Computed values

Ti (P63/mmc), Cl migration by the interstitial mechanism, in the fastest direction, within the (001) plane by RPBE + harmonic transition-state theory on rescaled r²SCAN geometries and vibrations (remark: not checked against measurements) -> base-10 logarithm of the diffusivity D (m²/s) at 100 °C -21.9, base-10 logarithm of the diffusivity D (m²/s) at 400 °C -15.0, base-10 logarithm of the diffusivity D (m²/s) at 800 °C -11.8, Arrhenius activation energy Ea of diffusion at 400 °C 1.15 eV, log₁₀[D₀/(m² s⁻¹)] at 400 °C -6.4
TiSi2 (Cmcm), Ar migration by the interstitial mechanism, on the way Ar takes a site of Si and pushes that atom out, in the slowest direction, along [010] by RPBE + harmonic transition-state theory on rescaled r²SCAN geometries and vibrations (remark: not checked against measurements; the lowest interstitial has a host atom off its site, which may take a high barrier to reach; the small cell strains the interstitial, raising its energy; the small cell strains the saddle, raising its energy; the barrier within one plane is at rougher settings; one saddle of the network is mostly a move of host atoms, with an assumed prefactor; one hop wasn't confirmed by a DFT saddle, so a barrier may be higher; a lower path may have been missed; most of the impurity would be trapped at vacancies, so a measured diffusivity would be lower; reaching this path from the most stable site may cost more) -> base-10 logarithm of the diffusivity D (m²/s) at 100 °C -32.0, base-10 logarithm of the diffusivity D (m²/s) at 400 °C -20.8, base-10 logarithm of the diffusivity D (m²/s) at 800 °C -15.7, Arrhenius activation energy Ea of diffusion at 400 °C 1.85 eV, log₁₀[D₀/(m² s⁻¹)] at 400 °C -7.0
W₂C (P3̄1m), N diffusing interstitially, N on the C site with that atom kicked out in the ground state, along the fastest diffusion direction, in the (001) plane by RPBE + harmonic transition-state theory on rescaled r²SCAN geometries and vibrations (remark: not checked against measurements; the lowest interstitial has a host atom off its site, which may take a high barrier to reach; in the undisturbed crystal it would dissolve less, bind to vacancies more strongly and perhaps move faster; one saddle of the network is mostly a move of host atoms, with an assumed prefactor; most of the impurity would be trapped at vacancies, so a measured diffusivity would be lower; reaching this path from the most stable site may cost more) -> base-10 logarithm of the diffusivity D (m²/s) at 100 °C -20.4, base-10 logarithm of the diffusivity D (m²/s) at 400 °C -14.5, base-10 logarithm of the diffusivity D (m²/s) at 800 °C -11.9, Arrhenius activation energy Ea of diffusion at 400 °C 0.96 eV, log₁₀[D₀/(m² s⁻¹)] at 400 °C -7.4
TiAlN₂ (I4₁/amd), B diffusing interstitially, via kick-out of N by B, along [001], the slowest diffusion direction by RPBE + harmonic transition-state theory on rescaled r²SCAN geometries and vibrations (remark: not checked against measurements; most of the impurity would be trapped at vacancies, so a measured diffusivity would be lower) -> base-10 logarithm of the diffusivity D (m²/s) at 100 °C -18.8, base-10 logarithm of the diffusivity D (m²/s) at 400 °C -13.0, base-10 logarithm of the diffusivity D (m²/s) at 800 °C -10.6, Arrhenius activation energy Ea of diffusion at 400 °C 0.96 eV, log₁₀[D₀/(m² s⁻¹)] at 400 °C -5.9